Formula  Space group  Case  Method  Remark  Result
reduced-density amorphous InGaZnO4 (ρ = 5.24 g cm⁻³)  -  O atom (bonded to 1 In, 1 Ga and 1 Zn; 3.34 Å from the defect) at interstitial H (charge -1; as a hydroxyl; nearest metals Zn at 2.5 Å, In at 2.7 Å, Zn at 2.7 Å, Ga at 3.0 Å and Zn at 3.2 Å)  r2SCAN  not checked against measurements; a learned potential made the glass; metals trap two of the electrons, and in HSE06 such forms are almost never as stable as charge +1; includes a lasting rearrangement of the glass; without the cell's charged background, about 0.2 eV higher per unit of positive charge; with the core hole its sign may differ  O 1s binding energy shift in the initial-state approximation, relative to the O mean in the pristine film -0.36 eV; ΔEB(O 1s, initial state) with respect to the same site in the defect-free cell -0.36 eV
amorphous oxide with a metal composition of In:Ga:Zn = 2:3:1  -  O atom (bonded to 2 In and 1 Ga; 2.66 Å from the defect) at interstitial H (charge -1; as a hydroxyl; nearest metals Zn at 2.4 Å, In at 2.5 Å, In at 2.5 Å, In at 2.6 Å and In at 2.9 Å)  r2SCAN  such values missed their lab check; a learned potential made the glass; metals trap two of the electrons, and in HSE06 such forms are almost never as stable as charge +1; includes a lasting rearrangement of the glass  nuclear quadrupole coupling constant C_Q of ¹⁷O 5.32 MHz; asymmetry parameter η of the electric field gradient tensor 0.77
clean α-Al2O3(0001) surface  -  etch step CCl4(g) → CCl3 (near the surface, with no covalent bond to it) + Cl (on 1 Al), where the CCl3 is held as a cation (CCl4 breaking its C-Cl bond), 1.37 nm² slab cell  r2SCAN+rVV10  -  chlorine-carbon distance in the transition-state geometry, for the bond that breaks 2.80 Å; lower bound on the imaginary frequency of the transition state 27 cm-1
(2×2)-O_fcc/Ir(111) at θ_O = 0.25  -  C atom (bonded to 3 H and O) of intact adsorbed SiMe3(OMe), θ = 0.98 nm⁻²  PBEsol ΔSCF on r2SCAN+rVV10 geometries  its lab check passed, but had no case like this; a bond of the surface opens  carbon 1s electron binding energy below the Fermi level after calibration against a single experimental peak 285.47 eV
reaction Mo((CH3)3CN)(N(CH3)2)2* → Mo(N(CH3)2)2* + (CH3)3CN* on Mo/N-terminated β-Mo2N(001)  -  -  RPBE//rev-vdW-DF2  the program warned about an electronic state; the barrier may be too low, as DFT didn't follow the whole path  forward activation barrier from the adsorbed reactant 0.77 eV
Ge-doped InP (F-43m, 6.25% of P sites substituted, 1.2×10²¹ cm⁻³)  -  periodic dopant array, charge state q = 0, cell fixed to the undoped r2SCAN+rVV10 lattice, no SOC  HSE06 on r2SCAN geometries  not checked against measurements  Fermi energy below the valence band edge for jellium doping of the pure host to the same hole density 0.289 eV
AlN  P63mc  recoiling Al atom, wurtzite structure, bonded to 4 N, 192-atom cell at 0 K, kicked along [0.91 -0.22 -0.69 -1], 48° from pointing at a bonded neighbour, on a line that passes 0.9 Å from the N atom 4.3 Å ahead, one trajectory after a recoil of 42.8 eV  r2SCAN molecular dynamics  -  E_kin of the PKA at 3.22 fs 39.78 eV; E_kin of the PKA at 5.17 fs 36.24 eV; E_kin of the PKA at 7.2 fs 33.02 eV; E_kin of the PKA at 10.81 fs 28.05 eV; E_kin of the PKA at 16.38 fs 21.81 eV; E_kin of the PKA at 23.72 fs 9.93 eV
W substituting for In near the a-HfO2/a-In3GaZn2O8 interface  -  3.0 Å into the a-In3GaZn2O8 from interface 1  TASK  one site in one model; the glass itself may hold the carrier; the same calculation in HSE06 missed its lab check  defect level (+3/+2) above EV of a-In3GaZn2O8 1.43 eV
the gas-phase dissociation PMe2(OSiMe3) → PMe2 + OSiMe3  -  -  PBE0-D3(BJ)//ωB97X-D3(BJ)  not checked against measurements  bond dissociation energy at 0 K 4.10 eV
monoclinic ZrO2  P21/c  interstitial Co  HSE06  a lower state may be missing; this method missed its lab check  most positive stable charge state 3 e; q_min (lowest stable charge state) -1 e
Ge-doped monoclinic Hf0.5Zr0.5O2 (P21/c) with 18.8% of cation sites substituted  -  zero external stress, random alloy modelled by one Hf13Zr13Ge6O64 SQS  PBEsol  not checked against measurements; the monoclinic phase is strongly distorted  shortest pseudocubic lattice parameter 5.064 Å; bpc (apc ≤ bpc ≤ cpc) 5.070 Å; pseudocubic long-axis length 5.343 Å
Lu on the Ga site at the 180° domain boundary on the (10-10) plane in wurtzite GaN  -  zigzag-type IDB*, defect charge state 0, defect coverage of one per 99 Å² of wall, planar wall displacement  LDA on r2SCAN+rVV10 geometries  not checked against measurements  activation energy for the domain wall to step through the defect (easier direction) 3.329 eV; activation energy for the domain wall to step through the defect (harder direction) 3.485 eV; overall barrier to wall passage through the defect, lower-barrier direction 3.565 eV; overall barrier to wall passage through the defect, higher-barrier direction 3.583 eV; pristine-wall migration barrier for the same area of wall 3.459 eV
Al7BN8  Cm, #8  Al-site Sb, ordered compound, not a random alloy, Wyckoff site 4b, 4 × N at d_avg = 1.90 Å  HSE06  -  most positive stable charge state 2 e
(-111) surface of monoclinic HfO2, bare at first, then loaded with 6.9 HCl per nm²  -  1.31 nm² slab cell  RPBE//r2SCAN+rVV10  a rebuilt layer, which a real surface needn't reach  change in the vacuum level from the unmodified surface, with potentials aligned deep in the slab 1.46 eV
transition state of the gas-phase ligand exchange SiH2Cl2 + Al(N(CH3)2)3 → SiHCl2N(CH3)2 + AlH(N(CH3)2)2  -  singlet pathway, elementary step 2 of 2  ωB97X-D3(BJ)  -  Al-H internuclear distance for the bond formed in going from reactants to products 1.81 Å; Al–H Mayer BO (bond made in the reaction) 0.38
GaAs(110) slab with 4.4 HF per nm² adsorbed on its originally bare surface  -  1.35 nm² slab cell  HSE06//r2SCAN+rVV10  r2SCAN+rVV10 missed its lab check on level shifts  E_VBM − E_vac for the upper half of the slab -6.47 eV; E_LUMO − E_vac for the upper half of the slab -4.48 eV
CoSi2  Fm-3m, #225  (331)-oriented surface, outer planes as cut: Co/Si/Si/Co at depths of 0.0/0.3/0.9/1.2 Å  RPBE//rev-vdW-DF2  not checked against measurements  γ_surf (at mid-range chemical potentials) 2.0 J/m²
3-atom Ir cluster on the bare α-MoO3(010) surface  -  minimum-energy configuration found, non-reacted with the surface  PBEsol  the same calculation in r2SCAN+rVV10 missed its lab check  −E_form per atom of the adsorbed cluster, relative to isolated adatoms (positive = stable) 0.51 eV; formation energy per atom with respect to bulk metal 2.78 eV; E_bind per atom, free-atom reference (positive = stable) 5.60 eV
Si(111), with one H on each top Si atom, after adsorbing 5.2 H per nm²  -  1.15 nm² cell  r2SCAN+rVV10  a rebuilt layer, which a real surface needn't reach  mean Bader charge before the modification, lifted surface Si bonded to 2 H of the added atoms -0.01 e; mean Bader charge after the modification, lifted surface Si bonded to 2 H of the added atoms 2.08 e
TaN  P-6m2, #187  isolated 0.73 nm thick (11-20) slab, 5-atomic-layer film with current flowing along [1-100] at 300 K  r2SCAN  not checked against measurements; magnetic here, unlike the bulk, perhaps spuriously; functionals differ widely on its moments; very sensitive to the Fermi level  Sharvin conductance per unit width with EF shifted by -0.2 eV 2.39 G₀/nm; Sharvin conductance per unit width with EF shifted by -0.1 eV 2.12 G₀/nm; Sharvin conductance per unit width with EF shifted by +0.1 eV 1.33 G₀/nm; Sharvin conductance per unit width with EF shifted by +0.2 eV 1.40 G₀/nm
formation of Al(Cp)* and N(CH3)2* from Al(N(CH3)2)(Cp)* over the mixed Al/Rh-terminated (110) facet of RhAl  -  -  optB88-vdW//rev-vdW-DF2  this method puts whole depositions too far uphill  ΔrE for separately adsorbed species 0.08 eV
methylated amorphous SiO2 with 2.8 Si-CH3/nm² and 1.4 OH/nm² (model of SiOCH)  -  reaction O-H* + Hf(NMe2)4 → O-Hf(NMe2)3* + HNMe2 (Hf(NMe2)4 = tetrakis(dimethylamido)hafnium), in-plane cell area 1.45 nm², pressure of the gas 10 Pa  transition-state theory on rev-vdW-DF2//r2SCAN+rVV10  this method missed its lab check on sticking probabilities; an upper limit; no saddle was found; one patch of a glass that a learned potential made; the slab may have a lower form  lg(r_net / s⁻¹) per site, competing pathways excluded, T = 150 °C 4.1; lg(r_net / s⁻¹) per site, competing pathways excluded, T = 250 °C 4.1; lg(r_net / s⁻¹) per site, competing pathways excluded, T = 350 °C 4.0; lg(r_net / s⁻¹) per site, competing pathways excluded, T = 450 °C 4.0
single Cr atom on freestanding graphene with a H-terminated four-atom hole (one C and its three neighbours), one H on each of 6 rim atoms  -  landing site, 74 atoms in the sheet supercell  r2SCAN+rVV10  -  vacuum level on the atom's side minus Fermi level 4.06 eV
Rh(cyclo[C(CHCH3)CHCHCHCH]) adsorbed on Rh(111) precovered with 3.0 I per nm²  -  slab cell with a surface area of 1.01 nm²  rev-vdW-DF2  -  shortest bond from adsorbate Rh to surface Rh 2.46 Å; d_min(C–Rh), adsorbate C to surface Rh 2.11 Å; r_max(Rh–C), adsorbate-internal bonds 2.24 Å; longest C–C bond in the adsorbed species 1.51 Å